DFT results

## K2AgSnBr6 (I4/m)
r²SCAN+rVV10 results
Ag 4d PDOS at E_F (states/eV/Ag atom): 0.11
Sn 5s PDOS at E_F (states/eV/Sn atom): 0.51
Sn 5p PDOS at E_F (states/eV/Sn atom): 0.027
Br 4p PDOS at E_F (states/eV/Br atom): 0.16

## V₂O₁₁S₂ (P2₁/c, No. 14)
DFT-r2SCAN results
modulus of rigidity (G): 24.4 GPa
Young modulus: 62.1 GPa
lateral contraction ratio ν: 0.27
crystal density: 2.77 g/cc
bulk modulus: 43.2 GPa
elastic anisotropy (universal index): 1.5

## MgV2Ir3Sb3 (Cc)
DFT-HSE06 results
calculated VBM–CBM gap: 1.17 eV

## intermetallic Hf₂ZrFe₃ (P4/mmm, No. 123)
r²SCAN with spin–orbit coupling results
magnetocrystalline anisotropy K: 2.17 MJ/m³
magneto-crystalline anisotropy energy E_MCA: 0.42 meV per magnetic atom